A neutral N interstitial in Pt3Ag4 (space group R3) (28-atom cell, Ag-rich) was studied in HSE06 (remark: doubtful: it includes the strain energy of another functional's geometry), where its defect formation energy equals 2.54 eV.